Calculated properties

HISS gives the (11-20) surface of Zr2TiN [P63/mmc] (7.9 Å film) a mean density of states in a window of roughly ±0.2 eV centred on EF of 0.613 states/eV per atom.
r2SCAN+rVV10 gives the (110) facet of TiPd [P4/mmm] (slab thickness = 15.8 Å) a mean density of states in a window of roughly ±0.2 eV centred on EF of 1.295 states/eV per atom.
AM05 predicts that the (101) facet of Nb2Pd [I4/mcm] (slab thickness = 9.9 Å) has a mean density of states in a window of roughly ±0.2 eV centred on EF of 1.211 states/eV per atom.
PBEsol predicts that TaNbN [P2_1/m] has a mean density of states in a window of roughly ±0.2 eV centred on EF of 0.379 states/eV per atom.
HSE06 predicts that a film with its surfaces parallel to the (10-10) planes of BaRh2In (slab thickness of about 12 Å, indexed in the ordered cell, Rh atoms nearest the surface replaced with Ir) has a mean density of states in a window of roughly ±0.2 eV centred on EF of 0.231 states/eV per atom.
r2SCAN predicts that the (11-20) facet of Sb3Te2 [R-3m] (slab thickness = 10.5 Å) has a mean density of states in a window of roughly ±0.2 eV centred on EF of 0.382 states/eV per atom.
vdW-DF2 predicts that NdRh2B2C [I4/mmm] has a mean density of states in a window of roughly ±0.2 eV centred on EF of 0.977 states/eV per atom, a spin polarisation in the vicinity of the Fermi level of 69.79 % and a max. atomic spin moment ms of 2.886 μB.
HSE06 predicts that the (10-10) facet of La2Cu6P3 [P-62m] (slab thickness = 6.2 Å) has a mean density of states in a window of roughly ±0.2 eV centred on EF of 0.249 states/eV per atom.
HSE06 gives a film with its surfaces parallel to the (100) planes of SrAg5In (~7 Å thick) a mean density of states in a window of roughly ±0.2 eV centred on EF of 0.292 states/eV per atom.
PBEsol gives the (010) surface of Ti3C [Immm] (12.5 Å film) a mean density of states in a window of roughly ±0.2 eV centred on EF of 0.898 states/eV per atom.
LDA predicts that a two-dimensional (2D) nanosheet of NbSe5 [Cmcm] (thickness 1 layer) has a mean density of states in a window of roughly ±0.2 eV centred on EF of 0.301 states/eV per atom.
BEEF-vdW gives a film with its surfaces parallel to the (110) planes of Ta5Mo4Co (~9 Å thick) a mean density of states in a window of roughly ±0.2 eV centred on EF of 0.843 states/eV per atom.
optB88-vdW gives the (110) facet of YIrGe [Pnma] (slab thickness = 7.2 Å) a mean density of states in a window of roughly ±0.2 eV centred on EF of 0.601 states/eV per atom.
mBEEF predicts that the (100) facet of Pt2PdB [Cmcm] (slab thickness = 8.4 Å) has a mean density of states in a window of roughly ±0.2 eV centred on EF of 0.549 states/eV per atom.
r2SCAN-L predicts that the (10-10) facet of HfPtGe [P-62m] (slab thickness = 11.6 Å) has a mean density of states in a window of roughly ±0.2 eV centred on EF of 0.659 states/eV per atom.
PBEsol+D3(BJ) gives the (100) facet of CaAu2Si2 [I4/mmm] (slab thickness = 10.8 Å) a mean density of states in a window of roughly ±0.2 eV centred on EF of 0.397 states/eV per atom.